Computed values

intermetallic Co3Rh4Ga [Im-3m] / r²SCAN / net magnetization: 1.22 μB/atom
nickel copper silicide (NiCuSi) [P-62m] / r²SCAN / formation energy per atom: -0.23 eV atom⁻¹
SiO(SO4) [I212121] / HSE06 / theoretical smallest direct band-gap energy E_g,dir: 7.36 eV / D_calc: 1.94 g/cm3 / formation energy with respect to competing phases: 10 meV per atom
Zr2F7 [P21/m] / PBE / average volume per atom: 15.0 Å^3/atom